DFT results

Compound & Case & Functional & Remark & Energy relative to the wurtzite phase [meV per formula unit] \\
\hline
zb-GaN:Sc with Sc on 16.7% of cation sites & stress-free, one quasi-random Ga40Sc8N48 cell & LDA & not checked against measurements & 29.6 \\
AlN in the flat-layer P6_3/mmc-type hexagonal structure (planarity imposed), with Zn on 25% and V on 12.5% of cation sites & stress-free, one quasi-random Al30Zn12V6N48 cell & r²SCAN+rVV10 & not checked against measurements & 182.0 \\
zincblende Al₀.₆₇Sc₀.₃₃N with 4.17% of the cations replaced by Ti and 4.17% of the anions by C & stress-free, one quasi-random Al30Sc16Ti2C2N46 cell & HSE06 on r²SCAN+rVV10 geometries & not checked against measurements & 120.8 \\
zinc blende Al₀.₆₇Sc₀.₃₃N doped with Hf on 18.8% of cation sites, charge-compensated by cation vacancies on 6.25% of cation sites & stress-free, one quasi-random Al20Sc16Hf9N48 cell & r2SCAN & not checked against measurements & 197.8 \\
zinc blende Al0.67Sc0.33N with Y on 12.5% of the cation sites & stress-free, one quasi-random Al26Sc16Y6N48 cell & LDA & not checked against measurements & 150.5 \\
ZnO in the flat-layer P6_3/mmc-type hexagonal structure (planarity imposed), with Na on 4.17% and Sc on 4.17% of cation sites & stress-free, one quasi-random Zn44Na2Sc2O48 cell & LDA & not checked against measurements & 92.8 \\
zb-ZnO:Be with Be on 50% of cation sites & stress-free, one quasi-random Zn24Be24O48 cell & LDA & not checked against measurements & -18.3 \\
rock-salt GaN with 12.5% of the cations replaced by Mg and 4.17% of the N atoms removed for charge neutrality & stress-free, one quasi-random Ga42Mg6N46 cell & PBEsol & the same calculation in r2SCAN+rVV10 missed its lab check & 576.4 \\
halite-type AlN with chromium replacing 4.17% of the host cations & stress-free, one quasi-random Al46Cr2N48 cell & r²SCAN+rVV10 & this method missed its lab check & 218.9 \\
AlN in the flat-layer P6_3/mmc-type hexagonal structure (planarity imposed), with Mg on 25% and Mo on 8.33% of cation sites & stress-free, one quasi-random Al32Mg12Mo4N48 cell & HSE06 on r²SCAN+rVV10 geometries & not checked against measurements; a structure wasn't relaxed in its final electronic state; a structure has almost no gap, so the k-mesh may be too coarse; sensitive to the k-mesh or electronic state & 106.0 \\
nitrogen-deficient layered hexagonal Al₀.₇₅Sc₀.₂₅N (no buckling allowed) with Be at a cation fraction of 6.25% compensated by vacancies at 2.08% of the nitrogen positions & stress-free, one quasi-random Al33Sc12Be3N47 cell & r²SCAN+rVV10 & not checked against measurements & 119.4 \\
zinc blende GaN doped with Ti on 12.5% of cation sites, charge-compensated by cation vacancies on 4.17% of cation sites & stress-free, one quasi-random Ga40Ti6N48 cell & r²SCAN+rVV10 & not checked against measurements & 37.1 \\
magnesium and silicon co-doped zinc blende AlN, 16.7 at.% Mg and 16.7 at.% Si on the cation sublattice & stress-free, one quasi-random Al32Mg8Si8N48 cell & r2SCAN & not checked against measurements & 25.4 \\
halite-type AlN with erbium replacing 50% of the host cations & stress-free, one quasi-random Al24Er24N48 cell & r2SCAN & the same calculation in r2SCAN+rVV10 missed its lab check & 233.8 \\
Zr-doped rocksalt Al₀.₇₅Sc₀.₂₅N with Zr on 12.5% of cation sites and charge-compensating cation vacancies on 4.17% & stress-free, one quasi-random Al28Sc12Zr6N48 cell & PBEsol & the same calculation in r2SCAN+rVV10 missed its lab check & 1.2 \\
zinc blende Al0.67Sc0.33N with Gd on 16.7% of the cation sites & stress-free, one quasi-random Al24Sc16Gd8N48 cell & HSE06 on r²SCAN+rVV10 geometries & not checked against measurements & 149.0 \\
zinc blende GaN with Zr on 12.5% of the cation sites and compensating vacancies on 4.17% of the cation sites & stress-free, one quasi-random Ga40Zr6N48 cell & r2SCAN & not checked against measurements & 45.1 \\
planar-constrained hexagonal h-Ga₀.₇₅Sc₀.₂₅N with 2.08% of the cations replaced by Y & stress-free, one quasi-random Ga35Sc12YN48 cell & PBEsol & not checked against measurements & 237.2 \\
zb-AlN:La with La on 25% of cation sites & stress-free, one quasi-random Al36La12N48 cell & PBEsol & not checked against measurements & 146.5 \\
planar-constrained hexagonal h-Al₀.₆₇Sc₀.₃₃N with 12.5% of the cations replaced by Lu & stress-free, one quasi-random Al26Sc16Lu6N48 cell & r2SCAN & not checked against measurements & 80.2 \\
rock salt Al0.75Sc0.25N with In on 4.17% of the cation sites & stress-free, one quasi-random Al34Sc12In2N48 cell & PBEsol & the same calculation in r2SCAN+rVV10 missed its lab check & 119.1 \\
zb-GaN:Er with Er on 33.3% of cation sites & stress-free, one quasi-random Ga32Er16N48 cell & r2SCAN & not checked against measurements & 67.6 \\
rock salt Al0.75Sc0.25N with Ga on 33.3% of the cation sites & stress-free, one quasi-random Al20Ga16Sc12N48 cell & HSE06 on r²SCAN+rVV10 geometries & the same calculation in r2SCAN+rVV10 missed its lab check & 343.1 \\
zinc blende GaN with Zn on 8.33% of the cation sites and Ti on 8.33% of the cation sites & stress-free, one quasi-random Ga40Zn4Ti4N48 cell & HSE06 on r²SCAN+rVV10 geometries & not checked against measurements & 5.1 \\